First-principles data

We ran LAK on Sr10Al4Si6O (space group Immm, #71) (r2SCAN-relaxed structure, a < b < c) and found that its ρλ along the a axis at constant λ is 40.1 ×10⁻¹⁶ Ω m², its ρλ along the b axis at constant λ is 2980 ×10⁻¹⁶ Ω m², its (ρ₀λ)_c, constant mean free path is 2320 ×10⁻¹⁶ Ω m² and its resistivity × mean free path (constant MFP, based on direction-averaged conductivity) is 117 ×10⁻¹⁶ Ω m².
We ran r2SCAN+rVV10 on the reaction B-O + NH3 → B-NH2 + H-O of one molecule with one B-O bond in Si28B6P4O75 glass (a borophosphosilicate with Si, B and P in the atomic proportions 14:3:2) (one typical scissile bond of 1.36 Å, first coordination shell of the attacked B: 3 O, of the leaving O: 1 B and 1 Si subtending 127°) (remark: this method missed its lab check on reaction energies; the glass is a bond-switching model) and found that its ΔrG at 25 °C and gas partial pressures of 1 bar each is 0.50 eV, its ΔrG at 400 °C and gas partial pressures of 1 bar each is 1.07 eV and its ΔrG at 900 °C and gas partial pressures of 1 bar each is 1.78 eV.
When one potassium atom on an unsupported 1T-PtS2 monolayer with two sulfur vacancies, one on each side, at the closest possible distance is calculated with HSE06+rVV10 on r2SCAN+rVV10 geometries (remark: the same calculation in r2SCAN+rVV10 missed its lab check; the empty opening is metastable), the depth of the deepest binding site below the free-atom energy (positive if bound) is 3.45 eV, the transition-state energy for penetration relative to the free atom is 0.13 eV, the energy at the most stable site relative to an adatom on the pristine sheet is -1.35 eV and the energy of the penetration transition state referenced to the adatom on the pristine sheet is 2.22 eV.
When a Ga atom (bonded to 4 O; 3.29 Å from the defect) at an O vacancy (charge 0; the missing O was bonded to 2 Ga and 1 Zn; nearest metals Ga at 1.4 Å, Ga at 1.6 Å, Zn at 2.2 Å, Ga at 3.3 Å and In at 3.3 Å) in amorphous InGaZnO4 of low density (5.24 g/cm³) is calculated with DFT (r2SCAN) (remark: such values missed their lab check; a learned potential made the glass), the NQCC C_Q for Ga-71 is -7.8 MHz and the quadrupolar asymmetry is 0.88.
When Cl on P's site in zinc-blende AlP (space group F-43m) is calculated with DD-RSH-CAM (remark: this charge state isn't settled), the closest chlorine–aluminum distance, charge state 0 is 2.48 Å and the off-centre displacement of the Cl atom at charge 0 is 0.18 Å.
When the gas-phase dissociation SiF3(hfac) → SiF2(hfac) + F (hfac: hexafluoroacetylacetonato) is calculated with ωB97M-V//ωB97X-D3(BJ) (remark: not checked against measurements), the bond dissociation energy at 0 K is 4.46 eV.
When the Σ25 (710)[001] symmetric tilt grain boundary in fcc Ir is calculated with DFT (r2SCAN) (remark: this method missed its lab check), the grain boundary energy is 1.893 J m⁻² and the excess volume per unit area is 0.34 Å.
When aniline adsorbed on bare Pd(111) (coverage 0.95 per nm², intact) is calculated with r2SCAN+rVV10 (remark: this method missed its lab check), the ΔE_ads (negative means binding) is -2.65 eV.